Calculated properties

| formula | symmetry | case | theory | remark | result |
|---|---|---|---|---|---|
| Al2In | No. 164 | under biaxial strain of -1% in the (0001) plane | r²SCAN | - | volume per atom 19.2 Å^3/atom |
| CoRh4Si2 | No. 166 | - | GGA-PBEsol | without LO-TO splitting | highest optical phonon frequency at Γ 331 cm-1 |
| Ru3Ni | Imm2 | - | HSE | - | volume per atom 12.6 Å^3/atom |
| Mo4W5Ta | No. 123 | - | PET-OMAD-S (machine-learned potential) | without LO-TO splitting | highest optical phonon frequency at Γ 260 cm-1 |